Simulation summary

crystal	space group	system	functional	remark	result
ordered In0.5Al0.5As0.25Sb0.75	P3m1	-	GGA-PBEsol	-	ΔHf -0.11 eV per atom
LiZnCl3	Cmc2_1	two-dimensional crystal, 1 layer thick	HSE06+D3(BJ)	-	valence band maximum below the vacuum level 8.81 eV
VGaO2 (11-20)	R-3m	thickness t = 8.3 Å	HSE06 hybrid DFT	doubtful: it includes the strain energy of another functional's geometry	E_surf 0.49 J m⁻²
ordered Ba0.5Sr0.5TiO3	Imm2	-	MS1	doubtful	volume per atom 12.5 A^3/atom
HfTiTaPd (110)	P4mm	thickness t = 9.1 Å	r2SCAN+SOC	-	work function φ 4.16 eV
Ca2AsH	P4/nmm	-	r2SCAN+rVV10	-	volume per atom 19.7 A^3/atom
ordered Zr0.5Ti0.5NiGe	R3m	-	r2SCAN+rVV10	-	calculated band gap Eg 0.77 eV
ordered Cd0.25Hg0.25Zn0.5S	P-42m	Ag_Zn, site fraction 1/8	r2SCAN meta-GGA	-	a-axis length 5.639 Å; cell parameter along the c axis 5.704 Å; mean dopant–neighbour distance over the 4 closest atoms 2.504 Å; ΔV_atom/V_atom 0.976 %
BaMg2AgZn (100)	I4mm	thickness t = 6.8 Å	HSE06 hybrid DFT	-	work function φ 3.05 eV
Pd13Si2 (010)	P-1	thickness t = 12.0 Å	HSE06 hybrid DFT	-	calculated band gap Eg 0.00 eV
Y4RuPt3	P4/mmm	-	HSE06 hybrid DFT	-	electronic density of states near the Fermi level (within about 0.4 eV) 0.363 states/eV per atom
SrCaGaSi	Amm2	Sc_Ca, site fraction 1/7	GGA-PBEsol	doubtful: it relaxed to a cell whose proportions differ from the given one's by over 8%	ΔE_sub 0.22 eV